First-principles data

Formula  Space group  Functional  ΔH_f [eV/atom]
ZrRhPdCo  Pmmm  DFT (PBEsol)  -0.5